r2SCAN meta-GGA predicts that the neutral point defect V(As) in CuSrAs2O7 (P2_1/c) (Wyckoff position 4e at (0.33, 0.19, 0.01), As-rich limit) has a defect formation energy of 7.6 eV.
r2SCAN meta-GGA predicts that the neutral point defect V(Cu) in In4Cu3Sr8N5 (Immm) (2a site (0, 0, 0), Cu-rich conditions) has a defect formation energy of 0.7 eV.
r2SCAN meta-GGA predicts that the neutral point defect V(Fe) in Nb4FeS8 (P6_3/mmc) (at the Fe-rich extreme) has a defect formation energy of 1.2 eV.
r2SCAN meta-GGA predicts that the neutral point defect V(Pd) in PdNa2S2 (Cmc2_1) (at the Pd-rich extreme) has a defect formation energy of 2.5 eV.